We ran HSE06+D3(BJ) on ZrSn3S5Te3 [P3m1] and found that its density of states within about 0.4 eV of the Fermi level is 0.150 states/eV per atom. When pyrochlore Lu2V2O7 [Fd-3m] (P = 4 GPa) is calculated with DFT-r2SCAN (remark: doubtful: the average over energy may be far from the value at the Fermi level itself, and can even change the other way), the density of states within about 0.4 eV of the Fermi level is 0.225 states/eV per atom. We ran MS1 on NbSn2PtTe7Se [Pm] (-0.75% uniaxial strain along [001]) and found that its density of states within about 0.4 eV of the Fermi level is 0.513 states/eV per atom. When Cu3AsS4 [Pc] is calculated with r2SCAN+D4, the density of states within about 0.4 eV of the Fermi level is 0.593 states/eV per atom.